Calculated properties

Calculations on sodium scandium bismuth oxide (NaSc2BiO6) (space group R3) (P = 16 GPa) with optPBE-vdW (remark: without LO-TO splitting) yield a highest Γ-point phonon frequency of 699 1/cm.

Calculations on strontium zinc phosphide (SrZn2P2) (space group I4/mmm) with PBEsol yield an arithmetic mean of the Voigt and Reuss shear moduli of 23.23 GPa, a polycrystalline Young's modulus (Hill) of 62.17 GPa, a single-crystal elastic constant C11 of 155.1 GPa, a single-crystal elastic constant C12 of 18.70 GPa, a single-crystal elastic constant C13 of 32.43 GPa and a single-crystal elastic constant C33 of 104.0 GPa.

Calculations on Y2Ir2Cu (space group Immm) (-4.5% uniaxial strain along [010], other dimensions held) with r2SCAN yield an average nearest-neighbour interatomic distance of 2.655 Å, a shortest Y–neighbor distance in the first coordination shell of 2.829 Å and a longest Y bond length in the first coordination shell of 3.511 Å.

Calculations on Ge3SeS5 (space group R3) (in the unit cell of Pt3SeS5) with LDA yield a DOS near EF (about ±0.2 eV) of 0.157 states/eV per atom.

With r2SCAN, we obtain for NbCu3Se3Te (space group R3m) a formation energy per atom of -0.55 eV per atom.

Calculations on ZnMg3Se2Te2 (space group Amm2) with r2SCAN+rVV10 yield a formation energy per atom of -1.06 eV per atom.

Calculations on Pb2Sn2S3Se (space group R-3m) (-1.5% uniaxial strain along [0001]) with MACE-MPA-0 (machine-learned potential) yield an E_strain of 0.644 meV/atom and a uniaxial stress (tension positive) of -0.501 GPa.

With optB86b-vdW, we obtain for TiAl3 intermetallic (space group P-1) a DOS near EF (about ±0.4 eV) of 0.466 states/eV per atom.

Calculations on HfZrGe2O8 (space group I-4m2) (+1.6% biaxial strain in the (100) plane) with r2SCAN yield a cell parameter along the c axis of 6.367 Å, a crystal density of 6.285 g/cm^3, an average nearest-neighbour interatomic distance of 1.813 Å, a shortest Ge–neighbor distance in the first coordination shell of 1.752 Å, a longest Ge bond length in the first coordination shell of 1.757 Å and a strain component in the direction normal to (100) of -0.950 %.

With HSE06, we obtain for GeSi4 (space group C2/m) a theoretical band gap of 1.09 eV. As measured, Si0.8Ge0.2 (alloy, amorphous) has an optical gap of 1.62 eV (film, hydrogenated (a-Si1-xGex:H), glow discharge).

With PBEsol, we obtain for In6As5N (space group P31m) (+1% biaxial strain in the (10-10) plane, other dimensions held) an E_strain of 2.267 meV/atom and a mean biaxial stress (tension positive) of 1.410 GPa.

With SevenNet-0 (machine-learned potential), we obtain for scandium indium aluminum nitride (ScIn2AlN4) (space group Pmm2) a lowest ω_opt(Γ) (< 0 if imaginary) of -254.2 1/cm.

Calculations on CuBa2O2F (space group R-3m) with HSE06 yield a cell volume per atom of 21.8 A^3/atom.

With PBEsol, we obtain for strontium vanadium oxide (Sr3V2O8) (space group R-3m) (-1.2% equibiaxial strain in (0001)) (remark: without LO-TO splitting) a highest Γ-point phonon frequency of 886 1/cm.

Calculations on aluminum vanadium oxide (AlVO4) (space group C2/m) with WC yield a directional harmonic mean hole mass ⟨1/mh*⟩⁻¹ of 3.018 m₀.

Calculations on Ba2SrBi2 intermetallic (space group P-3m1) with PET-OMat-S+D3(BJ) (machine-learned potential) (remark: without LO-TO splitting) yield a highest Γ-point phonon frequency of 101 1/cm.